Calculated properties

Q: What does r2SCAN+rVV10 give for SrO-terminated tetragonal SrTiO3(001), hydroxylated with 3.3 two-Sr-bridging OH and 3.3 lattice OH per nm², with AlCl3 adsorbed (molecular adsorption, coverage 0.83 nm⁻²) (remark: the real surface's reconstruction is left out; the surface is metastable, as it has a lower form)?
A: The shortest interfacial Cl-Sr bond, adsorbate Cl to substrate Sr is 3.06 Å, the shortest interfacial Al-O bond, adsorbate Al to substrate O is 1.76 Å and the largest Al-Cl bond length change, adsorbed minus free molecule is 0.248 Å.

Task: estimate the r2SCAN+rVV10 result for rock-salt Al0.83Sc0.17N doped with 8.33 at.% Ga (cation basis) (σ = 0, single SQS configuration, Al36Sc8Ga4N48).
Answer: cell volume divided by the number of cation sites 17.75 Å^3

Q: What does r2SCAN-D4/SMD//B3LYP-D4 with 12 explicit outer waters give for the aqueous deprotonation reaction [Au(H2O)2]⁺ → [Au(OH)(H2O)] + H⁺ (remark: the same calculation in ωB97M-V/SMD missed its lab check; the method's mean absolute error on like measurements is 2.6 log units)?
A: The pKa (25 °C) is 2.5.

Q: What does B2GP-PLYP-D3(BJ)//ωB97X-D3(BJ) give for the gas-phase dissociative electron attachment e⁻ + SnMe3(iPr) → SnMe2(iPr)⁻ + CH3 (remark: not checked against measurements)?
A: The thermodynamic threshold energy at 0 K is 1.27 eV.

Task: estimate the PBEsol + harmonic transition-state theory on rescaled r2SCAN geometries and vibrations result for diffusion of interstitial sulfur in cubic iridium (Fm-3m) (remark: not checked against measurements; the small cell strains the interstitial, raising its energy; the small cell strains the saddle, raising its energy; most of the impurity would be trapped at vacancies, so a measured diffusivity would be lower).
Answer: common logarithm of the diffusion constant in m² s⁻¹ at 100 °C -33.0, common logarithm of the diffusion constant in m² s⁻¹ at 400 °C -21.1, common logarithm of the diffusion constant in m² s⁻¹ at 800 °C -15.5, Arrhenius activation energy Ea of diffusion at 400 °C 1.99 eV and log10 of the diffusion pre-exponential factor D0 (m²/s) at 400 °C -6.2

Q: What does PBEsol give for Hf-doped rutile TiO2 (6 Hf replacing Ti in 8 formula units) (one SQS realization, zero-stress geometry, s.g. Cm, axes in the parent rutile setting with a ≤ b) (remark: the same calculation in r2SCAN+rVV10 missed its lab check; the cell is polar, so this may be a frozen ferroelectric's response; undoped rutile TiO2 comes out much too soft)?
A: The frequency of the a-polarised soft phonon is 163 cm-1, the soft-mode frequency along the b axis is 163 cm-1, the soft-mode wavenumber along c is 251 cm-1, the Δε_soft/ε_ion along a is 0.13, the fraction of the b-axis ionic permittivity due to the soft mode is 0.13 and the soft-mode dielectric strength normalised to the sum over all polar phonons (E ∥ c) is 0.31.

Q: What does r2SCAN+rVV10//rev-vdW-DF2 give for the reaction 2 Mo3Si(s) + SiH2I2(g) → Mo5Si3(s) + MoI2(s) + H2(g) (remark: not checked against measurements)?
A: The ΔE_elec of reaction is -1.36 eV, the reaction free energy at 200 °C with each gas at 1 bar is -1.03 eV, the reaction free energy at 300 °C with each gas at 1 bar is -0.96 eV and the reaction free energy at 400 °C with each gas at 1 bar is -0.90 eV.

Task: estimate the r2SCAN+rVV10//rev-vdW-DF2 result for the (11-21) surface of VSi2 (P6222) (outer planes as cut: VSi2/VSi2/VSi/Si at depths of 0.0/0.4/0.7/0.8 Å) (remark: not checked against measurements).
Answer: surface formation energy 2.30 J/m²

Task: estimate the HSE06 on r2SCAN+rVV10 geometries result for Pca2₁ ZrO2 with 6.25% Sm on cation sites, compensated by vacancies on 1.56% of O sites (unstressed, a single quasi-random Zr30Sm2O63 supercell, uniform P reversal in which polar and spacer layers trade places) (remark: 4f levels left out).
Answer: theoretical band-gap energy (at the transition state) 5.04 eV

Task: estimate the r2SCAN+rVV10 result for a rearranged form of amorphous HfO2 with F, after adsorbing 3.3 HF per nm² (1.20 nm² cell) (remark: a rebuilt layer, which a real surface needn't reach; one patch of a glass that a learned potential made).
Answer: mean QTAIM charge of added fluorine bonded to 2 neighbouring Hf, with at least one such neighbour more than 0.6 Å above it -0.77 e and d_avg(F–Hf) for introduced F bound to 2 Hf (the highest of them more than 0.6 Å above that F) 2.159 Å

Task: estimate the LAK on r2SCAN geometries result for an In atom (neighbours O at 2.06, 2.11, 2.11, 2.20 and 2.23 Å; nearest metal Ga at 3.02 Å; 2.31 Å from the defect) at an O vacancy (charge +1; the missing O was bonded to 2 In and 1 Ga; nearest metals Ga at 1.7 Å, In at 2.3 Å, In at 2.3 Å, Ga at 3.3 Å and Zn at 3.3 Å) in underdense amorphous InGaZnO4 of density 4.75 g/cm³ (remark: not checked against measurements; a learned potential made the glass; the isotropic part lacks core polarization; this form is never the stable one in HSE06).
Answer: isotropic hyperfine parameter a for In-115 203 MHz, ¹¹⁵In hyperfine coupling tensor principal component (smallest in magnitude) 199 MHz, middle eigenvalue of the In-115 hyperfine matrix (ordered by magnitude) 201 MHz and ¹¹⁵In hyperfine interaction along the principal axis of strongest coupling 210 MHz

Q: What does scalar-relativistic r2SCAN give for the isolated neutral B–Tl diatomic system (lowest electronic state found, relative to the separated-atom limit) (remark: not checked against measurements; lacks spin-orbit coupling, which matters here)?
A: The two-body interaction energy at 1.4 Å separation is 8.302 eV, the two-body interaction energy at 1.5 Å separation is 4.642 eV, the two-body interaction energy at 1.6 Å separation is 2.194 eV, the two-body interaction energy at 1.8 Å separation is -0.472 eV and the two-body interaction energy at 2 Å separation is -1.508 eV.

Q: What does HSE06 give for silicon substituting for gallium paired with an oxygen interstitial in beta-gallium(III) oxide (C2/m) (charge 0, spin 1/2, on the Ga site with 4 O at a mean 1.84 Å, about C1 symmetry, nucleus: Ga with 6 O at 1.92 to 2.09 Å, 3.38 Å from the atom with the most spin) (remark: this charge is never the stable one; the isotropic part lacks core polarization)?
A: The ⁶⁹Ga isotropic hyperfine coupling is -23.4 MHz and the dipolar hyperfine coupling T(⁶⁹Ga) (A∥ = A_iso + 2T) is 0.90 MHz.

Q: What does CCSD(T)//ωB97X-D3(BJ) give for RuFCl2⁺ formation from gas-phase RuFCl3 (e⁻ + RuFCl3 → RuFCl2⁺ + Cl + 2e⁻) (remark: not checked against measurements; some of this molecule's thresholds have a large triples correction; a ground state's spin is unsure)?
A: The thermodynamic threshold energy at 0 K is 12.11 eV.

Task: estimate the RPBE//rev-vdW-DF2 result for Ni(EtCp)2 adsorbed on Ni-terminated δ-Ni2Si(100) (axes b < a < c) (remark: the same calculation in rev-vdW-DF2 missed its lab check).
Answer: Ead (negative = bound) -0.35 eV and formation energy, ΔE_form, using solid Ni, CH4 gas and H2 gas as references 16.66 eV

Q: What does ωB97M-V//ωB97X-D3(BJ) give for gaseous Hf(EtCp)⁻ (anion of: (ethylcyclopentadienyl)hafnium) (remark: a ground state's spin is unsure)?
A: The GS spin multiplicity is 3.

Task: estimate the RPBE on rescaled r2SCAN geometries result for a free-standing 1.12 nm thick (111) film of RuAl (Pm-3m) (13 atomic layers, both faces Al-terminated, with 6.5 Cl atoms/nm² adsorbed in an ordered layer on the top face, 300 K, current along [10-1]) (remark: not checked against measurements).
Answer: conductance per unit width in the ballistic limit 11.1 G₀/nm, area-normalized ballistic conductance 0.757 ×10¹⁵ S/m², (G_bal/A)/(G_bal/A)_bulk 0.570, σ/σ_bulk (same constant τ) 0.290 and ballistic conductance ratio G/G_clean (same crystallographic direction) 1.04

Task: estimate the RPBE//rev-vdW-DF2 result for the reaction SiH2SiH2* → 2 SiH2* on Si-terminated MnP-type RhSi(011) (axes b < a < c).
Answer: reaction barrier measured from the adsorbed reactant 0.48 eV

Task: estimate the optB88-vdW//rev-vdW-DF2 result for the surface reaction cyclo[CH2CH2CHCHCH2CHCHCH](ads) → cyclo[CCH2CH2CHCHCHCH2CH](ads) + H(ads) on IrAl(110) with mixed Al/Ir termination (remark: the same calculation in rev-vdW-DF2 missed its lab check).
Answer: reaction barrier measured from the adsorbed reactant 0.59 eV

Q: What does rev-vdW-DF2 give for adsorbed CH3C(O)CHC(CH2)O on Mo(111)?
A: The net QTAIM charge on the adsorbate is -1.63 e, the work function change upon adsorption at one adsorbate per 1.2 nm² is -0.40 eV and the highest-frequency harmonic mode of the adsorbate is 3086 cm-1.

Task: estimate the scalar-relativistic MP2 result for a system of two uncharged Be atoms in free space (lowest electronic state found, relative to the separated-atom limit) (remark: not checked against measurements).
Answer: two-body interaction energy at 2 Å separation 0.190 eV and two-body interaction energy at 2.2 Å separation 0.047 eV

Q: What does ωB97M-V/SMD//B3LYP-D4 with no outer waters give for the [MoF4(OH)2]²⁻ anion in water (octahedral triplet, two unpaired electrons)?
A: The intrinsic atomic orbital partial charge on molybdenum is 1.81 e, the average intrinsic atomic orbital (IAO) charge per F ligand is -0.70 e, the mean partial charge per coordinated hydroxide in the intrinsic atomic orbital basis is -0.51 e, the maximum hydrogen IAO charge is 0.383 e and the spin population on Mo is 1.82.

Q: What does transition-state theory on HSE06-D3(BJ)//r2SCAN+rVV10 give for the reaction Mo(CO)6 → Mo(CO)5* + CO at a full inhibitor layer of benzotriazole (bound by benzotriazole + OH* → C6H4N3* + H2O; 2.1 per nm²) on amorphous SiO2 film surface with an areal OH density of 4.1/nm² (supercell area 1.45 nm², p_gas = 10 Pa) (remark: not checked against measurements; one patch of a glass that a learned potential made; the slab has a lower form; with estimated vibrations)?
A: The log₁₀ of the net reaction rate per surface site (s⁻¹) at 150 °C, side reactions ignored is -9.2, the log₁₀ of the net reaction rate per surface site (s⁻¹) at 250 °C, side reactions ignored is -7.6 and the log₁₀ of the net reaction rate per surface site (s⁻¹) at 350 °C, side reactions ignored is -6.4.

Q: What does transition-state theory on HSE06-D3(BJ)//r2SCAN+rVV10 give for the reaction N-[C3H7Cl2Si]* + HfCl4 → N-HfCl3* + [C3H7Cl2Si]Cl at a full inhibitor layer of trichloro(propyl)silane (bound by Si(nPr)Cl3 + H* → SiC3H7Cl2* + HCl; 2.6 per nm²), less one molecule per cell, on amorphous Si3N4 with 4.3 NH2 and 4.3 NH per 100 Å² of surface (supercell area 1.16 nm², p_gas = 10 Pa) (remark: not checked against measurements; its edge-sharing tetrahedra may be unusually reactive; one patch of a glass that a learned potential made; the slab has a lower form; with estimated vibrations)?
A: The decadic logarithm of the rate constant for release of the gaseous product from the surface in s⁻¹ at 250 °C is 12.5.